[WC] Hf2InN (space group R-3m), S incorporated on the N sublattice (S(N)), 1 in 7: D(E) averaged from about 0.4 eV below to about 0.4 eV above EF = 0.386 states/eV per atom
[r²SCAN] TlSnGaF6 (space group P3), Pb incorporated on the Sn sublattice (Pb(Sn)), 1 in 6: a-axis length = 5.695 angstrom, unit-cell parameter c = 5.241 angstrom, avg. dopant–NN distance (3 neighbors) = 2.428 angstrom, ΔV_atom/V_atom = -0.496 %